Computed values

Q: What does HSE06+SOC give for holes in Ca5Al2P6 (Pbam)?
A: The S at carrier concentration 1e+18 cm⁻³ and T = 300 K is 584 uV/K, the S at carrier concentration 1e+19 cm⁻³ and T = 300 K is 386 uV/K, the S at carrier concentration 1e+20 cm⁻³ and T = 300 K is 190 uV/K and the S at carrier concentration 1e+21 cm⁻³ and T = 300 K is 14 uV/K.